DFT results

Crystal & Case & Method & Remark & Result \\
\hline
W(110) (clean surface) & reaction Mo(NMe2)4 → C8H23MoN4* + H* (by C-H scission; Mo(NMe2)4 = tetrakis(dimethylamido)molybdenum) at a full inhibitor layer of butanethiol (bound by BuSH → C4H9S* + ½ H2; 6.1 per nm²), 1.48 nm² cell, gas at 10 Pa & transition-state theory on optB88-vdW//r2SCAN+rVV10 & not checked against measurements; from a constrained structure, not a true saddle; the final products' energy is unknown; with estimated vibrations & log10 of the net rate per site in s⁻¹, ignoring competing reactions (150 °C) -89.0; log10 of the net rate per site in s⁻¹, ignoring competing reactions (250 °C) -73.2; log10 of the net rate per site in s⁻¹, ignoring competing reactions (350 °C) -62.4 \\
TiN(111), with a full layer of F in the places of the next N & reaction F* + MoO2Cl2 → MoO2FCl2* (bound by one of its O in the place of that F), 0.93 nm² cell & RPBE//r2SCAN+rVV10 & r2SCAN+rVV10 missed its lab check on barriers; a higher saddle may lie on the way; the saddle may be that of another motion & transition-state energy (relative to the separated reactants) 1.16 eV \\
low-cristobalite SiO$_{2}$(101) carrying 4.9 single (non-geminal) silanols per nm² & reaction O-[C3H9Si]* + MoCl5 → O-MoCl4* + [C3H9Si]Cl at a full inhibitor layer of (dimethylamino)trimethylsilane (bound by SiMe3(NMe2) + H* → SiC3H9* + C2H7N; 2.5 per nm²), less one molecule per cell,, 1.63 nm² cell & optB88-vdW//r2SCAN+rVV10 & not checked against measurements; an unconfirmed saddle & transition-state energy (relative to the separated reactants) 1.76 eV; activation barrier (from the adsorbed state) 2.73 eV \\
amorphous Si$_{2}$N$_{2}$O (1.7 NH$_{2}$/nm², 3.4 OH/nm², 3.4 NH/nm²) & reaction O-H* + Ru(dmbd)(CO)3 → O-Ru(CO)3(dmbd·H)* (Ru(dmbd)(CO)3 = tricarbonyl(2,3-dimethylbutadiene)ruthenium), 1.18 nm² cell, gas at 10 Pa & transition-state theory on HSE06-D3(BJ)//r2SCAN+rVV10 & r2SCAN+rVV10 missed its lab check on sticking probabilities; its edge-sharing tetrahedra may be unusually reactive; one patch of a glass that a learned potential made; the slab has a lower form; with estimated vibrations & log10 of the rate constant of the reaction from the adsorbed state in s⁻¹ (250 °C) -6.7 \\
native oxide of molybdenum, modeled as amorphous MoO$_{3}$ with 4.1 OH per nm² & reaction O-H* + Ru(EtCp)2 → O-Ru(EtCp)* + EtCpH (Ru(EtCp)2 = bis(ethylcyclopentadienyl)ruthenium) at a full inhibitor layer of pyridine (bound by pyridine → C5H4N* + H*; 2.0 per nm²), less one molecule per cell,, 1.46 nm² cell, gas at 10 Pa & transition-state theory on HSE06-D3(BJ)//r2SCAN+rVV10 & not checked against measurements; a structure isn't fully relaxed; one patch of a glass that a learned potential made; with estimated vibrations & Arrhenius activation energy of desorption of the gaseous product (250 °C) 0.74 eV; log10 of the rate constant of desorption of the gaseous product in s⁻¹ (250 °C) 11.6 \\
Si$_{0.5}$Ge$_{0.5}$(100) with Si-OH and Ge-H on every dimer, zigzagging between the two sides of the row & reaction O-H* + MoCl5 → O-MoCl4* + HCl, 1.22 nm² cell, gas at 10 Pa & transition-state theory on HSE06-D3(BJ)//r2SCAN+rVV10 & r2SCAN+rVV10 missed its lab check on sticking probabilities; one random arrangement of the alloy & log10 of the reverse rate constant in s⁻¹ (250 °C) 10.5; log10 of the reaction probability per collision (250 °C) 0.0 \\
amorphous HfO$_{2}$ film surface with an areal OH density of 6.7/nm² & tetrakis(dimethylamido)hafnium adsorbed on a full inhibitor layer of 1-octanethiol (bound by OctSH + OH* → C8H17S* + H2O; 4.2 per nm²), less one molecule per cell,, 1.19 nm² cell & r2SCAN+rVV10 & one patch of a glass that a learned potential made & shortest distance from the molecule's H to an inhibitor's H 2.21 Å; height of the precursor's Hf above the undisturbed layer's top heavy atom 0.8 Å; net Bader charge of the adsorbed molecule 0.02 e \\
Cu(111) (clean surface) & reaction C8H17S* + H2O → OctSH + OH* at a full inhibitor layer of 1-octanethiol (bound by OctSH → C8H17S* + ½ H2; 6.1 per nm²), 1.48 nm² cell, gas at 10 Pa & transition-state theory on optB88-vdW//r2SCAN+rVV10 & r2SCAN+rVV10 missed its lab check on layers' densities and losses & Arrhenius activation energy of desorption of the gaseous product (250 °C) 1.76 eV; log10 of the rate constant of desorption of the gaseous product in s⁻¹ (250 °C) 4.2 \\
Mo(110) (clean surface) & reaction [C3H4F3S]* + MoO2Cl2 → Cl* + [C3H4F3S]MoO2Cl at a full inhibitor layer of CF3C2H4SH (bound by CF3C2H4SH → C3H4SF3* + ½ H2; 5.9 per nm²), 1.54 nm² cell & optB88-vdW//r2SCAN+rVV10 & not checked against measurements & reaction energy (from the separated reactants to the separated products) 0.98 eV \\
amorphous Al$_{2}$O$_{3}$ film surface with an areal OH density of 7.2/nm² & Mo(CO)6 adsorbed on a full inhibitor layer of octylphosphonic acid (bound by OctPO3H2 → OctPO3H2*; 4.5 per nm²), less one molecule per cell,, 1.11 nm² cell & r2SCAN+rVV10 & one patch of a glass that a learned potential made; the reference layer relaxed to a lower form; the slab has a lower form & shortest distance from the molecule's O to an inhibitor's H 2.59 Å; height of the precursor's Mo above the undisturbed layer's top heavy atom -0.5 Å; net Bader charge of the adsorbed molecule -0.04 e \\
dimerized Ge(100)-(2×1) surface saturated with one H atom per dimer atom & reaction aniline → NHPh* + H* (by N-H scission), 1.28 nm² cell, gas at 10 Pa & transition-state theory on ωB97M-V//r2SCAN+rVV10 & r2SCAN+rVV10 missed its lab check on sticking probabilities; the product can fall back, so it assumes a further step that takes 1 s & log10 of the net rate per site in s⁻¹, ignoring competing reactions (150 °C) -11.9; log10 of the net rate per site in s⁻¹, ignoring competing reactions (250 °C) -12.2; log10 of the net rate per site in s⁻¹, ignoring competing reactions (350 °C) -12.4; log10 of the net rate per site in s⁻¹, ignoring competing reactions (450 °C) -12.5 \\
Ru(10$\bar{1}$0) (clean surface) & reaction Ru(EtCp)2 → Ru(EtCp)* + EtCp* (Ru(EtCp)2 = bis(ethylcyclopentadienyl)ruthenium) at a full inhibitor layer of aniline (bound by aniline → C6H6N* + ½ H2; 3.3 per nm²), 0.92 nm² cell, gas at 10 Pa & transition-state theory on rev-vdW-DF2//r2SCAN+rVV10 & not checked against measurements; crowded by its periodic images; from a constrained structure, not a true saddle; its electronic state is in doubt; r2SCAN+rVV10's magnetism here may be an artefact; the final products' energy is unknown; the inhibitors move aside, over an unknown barrier; with estimated vibrations & log10 of the net rate per site in s⁻¹, ignoring competing reactions (150 °C) -56.0; log10 of the net rate per site in s⁻¹, ignoring competing reactions (250 °C) -45.5; log10 of the net rate per site in s⁻¹, ignoring competing reactions (350 °C) -38.3 \\
bare Co(0001) & reaction Ru(tmm)(CO)3 → C7H5O3Ru* + H* (by C-H scission; Ru(tmm)(CO)3 = tricarbonyl(trimethylenemethane)ruthenium) at a full inhibitor layer of butylphosphonic acid (bound by BuPO3H2 → PC4H10O3* + ½ H2; 5.4 per nm²), less one molecule per cell,, 1.47 nm² cell & rev-vdW-DF2//r2SCAN+rVV10 & not checked against measurements; the inhibitors move aside, over an unknown barrier & reaction energy (from the separated reactants to the adsorbed products) 1.78 eV \\
wz-CoO(0001) with 5.7 bridging OH nm⁻², as a model of the native oxide on cobalt & reaction O-[C3H9Si]* + HfCl4 → O-HfCl3* + [C3H9Si]Cl at a full inhibitor layer of (dimethylamino)trimethylsilane (bound by SiMe3(NMe2) + H* → SiC3H9* + C2H7N; 2.8 per nm²), 1.40 nm² cell, gas at 10 Pa & transition-state theory on optB88-vdW//r2SCAN+rVV10 & not checked against measurements; other bonds change too; this method nearly closes the oxide's gap; with estimated vibrations & log10 of the net rate per site in s⁻¹, ignoring competing reactions (150 °C) -14.4; log10 of the net rate per site in s⁻¹, ignoring competing reactions (250 °C) -12.1; log10 of the net rate per site in s⁻¹, ignoring competing reactions (350 °C) -10.6 \\
disordered RuO$_{2}$ adlayer on Ru(0001) with surface OH coverage of 3.8 per nm² (model of native RuOx on Ru) & reaction O-H* + HfCpCl3 → O-Hf(C5H5)Cl2* + HCl (HfCpCl3 = trichloro(cyclopentadienyl)hafnium), 1.57 nm² cell & rev-vdW-DF2//r2SCAN+rVV10 & not checked against measurements; its electronic state is in doubt; one patch of a glass that a learned potential made; other bonds change too & reaction energy (from the separated reactants to the separated products) -0.11 eV \\
(0001)-oriented hexagonal La$_{2}$O$_{3}$ with a hydroxyl-terminated surface carrying 10.0 OH sites per nm² & bis(ethylcyclopentadienyl)ruthenium adsorbed on a full inhibitor layer of aniline (bound by aniline + OH* → C6H6N* + H2O; 3.3 per nm²), 1.20 nm² cell & transition-state theory on ωB97M-V//r2SCAN+rVV10 & not checked against measurements; the slab has a lower form; the surface has many forms, and lower ones may exist; with estimated vibrations & Arrhenius activation energy of molecular desorption (250 °C) 0.80 eV; log10 of the rate constant of molecular desorption in s⁻¹ (150 °C) 8.7; log10 of the rate constant of molecular desorption in s⁻¹ (250 °C) 10.5; log10 of the rate constant of molecular desorption in s⁻¹ (350 °C) 11.7 \\
amorphous Ta$_{2}$O$_{5}$ with 4.7 OH per nm², carrying the product of O-H* + MoO$_{2}$Br$_{2}$ → O-MoO$_{2}$Br* + HBr & reaction MoO2Br* + H2 → MoHO2* + HBr, 1.27 nm² cell, gas at 10 Pa & transition-state theory on HSE06-D3(BJ)//r2SCAN+rVV10 & not checked against measurements; one patch of a glass that a learned potential made; the adsorbed and transition states count from slightly different forms of the surface; the precursor's own reaction is doubtful; the slab has a lower form & log10 of the net rate per site in s⁻¹, ignoring competing reactions (150 °C) -14.7; log10 of the net rate per site in s⁻¹, ignoring competing reactions (250 °C) -11.5; log10 of the net rate per site in s⁻¹, ignoring competing reactions (350 °C) -9.2; log10 of the net rate per site in s⁻¹, ignoring competing reactions (450 °C) -7.6 \\
amorphous Si3N4 with 4.3 NH2 and 4.3 NH per nm², carrying the product of N-H* + Ru(dmpd)2 → N-Ru(dmpd)* + Hdmpd & reaction Ru(dmpd)* + H2 → RuH(dmpd)* + H* (with that H on an atom that held the fragment), 1.16 nm² cell, gas at 10 Pa & transition-state theory on rev-vdW-DF2//r2SCAN+rVV10 & not checked against measurements; its edge-sharing tetrahedra may be unusually reactive; one patch of a glass that a learned potential made; the precursor's own reaction is doubtful; the slab has a lower form & Arrhenius activation energy of the reaction from the adsorbed state (250 °C) 0.49 eV; log10 of the rate constant of the reaction from the adsorbed state in s⁻¹ (250 °C) 8.3; log10 of the reverse rate constant in s⁻¹ (250 °C) 7.9; log10 of the forward rate per site in s⁻¹, ignoring the reverse reaction (250 °C) -2.2 \\